DFT results

At the PBEsol level, a neutral Ni-on-Cu antisite in Ru2NiCuAl2 (P4mm) (24-atom cell, from the pure elements) shows a ΔE_f of -0.14 eV.
According to PBEsol, Al1 Ni1 Pt1 (#62) has a density of states within about 0.4 eV of the Fermi energy of 0.565 states/eV per atom and a Ni2Al–Pt2Al mixing energy (Pnma endmembers as reference) of -44.10 meV/atom.
At the r2SCAN level, the (001) surface of Au2Ag (I4/mmm) (6.1 Å film) shows a surface energy σ of 0.93 J m⁻².
According to PBEsol, Ge2 Rh1 Ru1 Sr2 (#115) has a density of states within about 0.4 eV of the Fermi energy of 0.542 states/eV per atom.